DFT results

We ran HSE06-D3(BJ)//r2SCAN+rVV10 on the reaction NH3 → NH2* + H* (dissociative adsorption) on bare siloxane-terminated α-quartz SiO<sub>2</sub>(0001) (A<sub>cell</sub> = 1.44 nm²) (remark: another bond may react more easily; may be largely strain; one edge is a state of the slab's back) and found that its theoretical gap of the thin slab with its surface states (with the products adsorbed) is 6.78 eV.

We ran HSE06-D3(BJ)//r2SCAN+rVV10 on the etch step H(g) → H (on the site's neighbour N), with none of the surface's bonds parted (the first reaction of H• near the Si-N back bond (to *NH) of (*N)2(*NH)SiF) on Si<sub>3</sub>N<sub>4</sub> (amorphous, surface F: 4.3 nm⁻², surface NH: 4.3 nm⁻²) (near the site: one N that starts bonded to H at 1.01, Si at 1.69 and Si at 1.71 Å, 1.16 nm² cell) (remark: its edge-sharing tetrahedra may be unusually reactive; one patch of a glass that a learned potential made; one site of one small amorphous model; the surface is metastable, as it has a lower form) and found that its theoretical gap of the thin slab with its surface states (with the products adsorbed) is 2.34 eV.